Simulation summary

We ran transition-state theory on rev-vdW-DF2//r2SCAN+rVV10 on RuO4 adsorbed on a full inhibitor layer of (dimethylamino)trimethylsilane (bound by SiMe3(NMe2) + H* → SiC3H9* + C2H7N; 2.8 per nm²), less one molecule per cell, on amorphous SiO2 with 4.1 OH per nm² (1.45 nm² cell) (remark: not checked against measurements; one patch of a glass that a learned potential made; the slab has a lower form; with estimated vibrations) and found that its Arrhenius E<sub>des</sub> for intact molecular desorption at 250 °C is 0.25 eV, its log10[k<sub>des</sub>,mol (s⁻¹)] at 150 °C is 12.3 and its log10[k<sub>des</sub>,mol (s⁻¹)] at 250 °C is 12.9.

When tricarbonyl(trimethylenemethane)ruthenium adsorbed on a full inhibitor layer of CF3COOH (bound by CF3COOH + NH2* → C2O2F3* + NH3; 3.4 per nm²) on amorphous Si3N4 with 4.3 NH2 and 4.3 NH per nm² (1.16 nm² cell) is calculated with transition-state theory on r2SCAN+rVV10 (remark: not checked against measurements; one patch of a glass that a learned potential made; the slab has a lower form; with estimated vibrations), the Arrhenius E<sub>des</sub> for intact molecular desorption at 250 °C is 0.49 eV, the log10 of the attempt frequency for molecular desorption in s⁻¹ at 250 °C is 17.6, the log10[k<sub>des</sub>,mol (s⁻¹)] at 150 °C is 11.6 and the log10[k<sub>des</sub>,mol (s⁻¹)] at 250 °C is 12.8.

We ran transition-state theory on HSE06-D3(BJ)//r2SCAN+rVV10 on HfCl4 adsorbed on a full inhibitor layer of ethanol (bound by EtOH + OH* → C2H5O* + H2O; 5.4 per nm²), less one molecule per cell, on amorphous Al<sub>2</sub>O<sub>3</sub> surface with an OH density of 7.2 nm⁻² (1.11 nm² cell) (remark: not checked against measurements; one patch of a glass that a learned potential made; the slab has a lower form; with estimated vibrations) and found that its Arrhenius E<sub>des</sub> for intact molecular desorption at 250 °C is 1.55 eV, its log10[k<sub>des</sub>,mol (s⁻¹)] at 150 °C is -0.8, its log10[k<sub>des</sub>,mol (s⁻¹)] at 250 °C is 2.8 and its log10[k<sub>des</sub>,mol (s⁻¹)] at 350 °C is 5.2.

When TiCl4 adsorbed on a full inhibitor layer of aniline (bound by aniline → C6H6N* + ½ H2; 4.5 per nm²), less one molecule per cell, on bare TiN(100) slab (1.78 nm² cell) is calculated with transition-state theory on rev-vdW-DF2//r2SCAN+rVV10 (remark: not checked against measurements; with estimated vibrations), the Arrhenius E<sub>des</sub> for intact molecular desorption at 250 °C is 2.31 eV, the log10[k<sub>des</sub>,mol (s⁻¹)] at 150 °C is -9.3, the log10[k<sub>des</sub>,mol (s⁻¹)] at 250 °C is -4.1 and the log10[k<sub>des</sub>,mol (s⁻¹)] at 350 °C is -0.5.